compound; system; functional; ground-state partial charge on C from Bader analysis [e]; Bader charge on C in the core-hole state, including the charge of the hole [e]; number of electrons gained by the adsorbate on core-hole formation from Bader analysis, which overestimates the charge transfer; CLS_max − CLS_min for C 1s over like atoms (initial state) [eV]
α-cristobalite SiO₂(101) surface with 4.9 single silanol groups per nm²; "C atom (bonded to H, O and 2 C; one of 3 alike) of intact adsorbed Al(OiPr)3, 0.61 nm⁻² coverage"; r2SCAN on r2SCAN+rVV10 geometries; 0.62; -0.53; 0.05; 0.20